{"formula": "Hf6CuZn5 intermetallic", "sg": "Immm, #71", "case": "(001) face, 13.8-Å-thick slab", "xc": "r2SCAN", "electron work function [eV]": 4.40}
{"formula": "Cu2P", "sg": "Fm-3m", "case": "(111) surface, 9.4 Å film", "xc": "r2SCAN", "near-Fermi-level density of states (DOS, window half-width ≈ 0.2 eV) [states/eV per atom]": 0.521}
{"formula": "BrCaCl2Cs2I", "sg": "Cmcm, #63", "xc": "r2SCAN", "ΔE_f [eV atom⁻¹]": -2.35}
{"formula": "TaNbAu", "sg": "P4/nmm", "xc": "r2SCAN+SOC", "computed band gap [eV]": 0.00}